{"compound": "Au5Ca4Ge2", "space_group": "No. 10", "method": "DFT-r2SCAN", "DOS(E_F) (with SOC) [per eV per atom]": 0.40}
{"compound": "NaTeI4", "space_group": "No. 119", "method": "r2SCAN+rVV10", "DOS(E_F) (with SOC) [per eV per atom]": 0.17}
{"compound": "MoTa2Zr", "space_group": "No. 71", "method": "DFT-r2SCAN", "DOS(E_F) (with SOC) [per eV per atom]": 0.99}
{"compound": "V2CTe2", "space_group": "No. 166", "method": "r2SCAN+rVV10", "DOS(E_F) (with SOC) [per eV per atom]": 0.40}
{"compound": "PdAg2Au", "space_group": "P4/mmm", "method": "DFT-r2SCAN", "DOS(E_F) (with SOC) [per eV per atom]": 0.28}
{"compound": "Sn6PdSr", "space_group": "No. 38", "method": "DFT-r2SCAN", "DOS(E_F) (with SOC) [per eV per atom]": 0.43}
{"compound": "Sn3AgCa4", "space_group": "No. 123", "method": "DFT-r2SCAN", "DOS(E_F) (with SOC) [per eV per atom]": 0.31}
{"compound": "Ir3RuSc2Si4", "space_group": "No. 115", "method": "DFT-r2SCAN", "DOS(E_F) (with SOC) [per eV per atom]": 0.49, "SOC-corrected cohesive energy [eV/atom]": 6.16}
{"compound": "Ga2Pt2MgBa", "space_group": "No. 164", "method": "DFT-r2SCAN", "DOS(E_F) (with SOC) [per eV per atom]": 0.44}
{"compound": "Sn2PdY", "space_group": "No. 129", "method": "DFT-r2SCAN", "DOS(E_F) (with SOC) [per eV per atom]": 0.46}
{"compound": "ZnAu2PtBa8", "space_group": "No. 10", "method": "DFT-r2SCAN", "DOS(E_F) (with SOC) [per eV per atom]": 0.82}
{"compound": "FePt3Zn", "space_group": "C2/c", "method": "DFT-r2SCAN", "DOS(E_F) (with SOC) [per eV per atom]": 0.51, "SOC-corrected cohesive energy [eV/atom]": 4.66}
{"compound": "Hf4ScC3N2", "space_group": "No. 166", "method": "DFT-r2SCAN", "DOS(E_F) (with SOC) [per eV per atom]": 0.14, "SOC-corrected cohesive energy [eV/atom]": 7.57}
{"compound": "PdSc4Te", "space_group": "No. 62", "method": "DFT-r2SCAN", "DOS(E_F) (with SOC) [per eV per atom]": 0.77}
{"compound": "Ti2PtAgAl2", "space_group": "P-6m2", "method": "DFT-r2SCAN", "DOS(E_F) (with SOC) [per eV per atom]": 0.44}
{"compound": "NiAlSn", "space_group": "F-43m", "method": "DFT-r2SCAN", "DOS(E_F) (with SOC) [per eV per atom]": 0.33}
{"compound": "SnNbZr2", "space_group": "No. 123", "method": "DFT-r2SCAN", "DOS(E_F) (with SOC) [per eV per atom]": 0.65}
{"compound": "Pd4PtBi2", "space_group": "C2/m", "method": "DFT-r2SCAN", "DOS(E_F) (with SOC) [per eV per atom]": 0.41}
{"compound": "ZnCuIrBa", "space_group": "No. 160", "method": "DFT-r2SCAN", "DOS(E_F) (with SOC) [per eV per atom]": 0.51}
{"compound": "V12Sn3Bi", "space_group": "Pmmm", "method": "DFT-r2SCAN", "DOS(E_F) (with SOC) [per eV per atom]": 0.83}
{"compound": "Pt7La4", "space_group": "No. 21", "method": "DFT-r2SCAN", "DOS(E_F) (with SOC) [per eV per atom]": 0.54, "SOC-corrected cohesive energy [eV/atom]": 5.81}
{"compound": "PtCoV6", "space_group": "No. 200", "method": "DFT-r2SCAN", "DOS(E_F) (with SOC) [per eV per atom]": 0.87, "SOC-corrected cohesive energy [eV/atom]": 5.01}
{"compound": "Zn7Ta6", "space_group": "No. 166", "method": "DFT-r2SCAN", "DOS(E_F) (with SOC) [per eV per atom]": 0.34, "SOC-corrected cohesive energy [eV/atom]": 4.41}
{"compound": "SnAg2TlCl8", "space_group": "No. 2", "method": "r2SCAN+rVV10", "DOS(E_F) (with SOC) [per eV per atom]": 0.20}